Simulation summary

We ran BLYP on RhCuAl2 (P4mm) (-2% biaxial strain in the (001) plane) and found that its density of states N(E) averaged over approximately E$_{F}$ ± 0.2 eV is 0.435 states/eV per atom, its average band velocity magnitude at E$_{F}$ is 4.907 10⁵ m/s, its total energy per atom referenced to zero strain is 6.858 meV per atom and its mean in-plane stress σ$_{∥}$ (positive = tensile) is -3.665 GPa.